At the PET-OMat-S (machine-learned potential) level, Hf2NiAg3 (space group P4mm) shows a formation energy of -0.14 eV per atom.

According to DFT-PBEsol, the (110) surface of Y2CoZn (space group Fm-3m) (9.6 Å film) has an average DOS within approximately ±0.2 eV of the Fermi level of 0.981 states/eV per atom.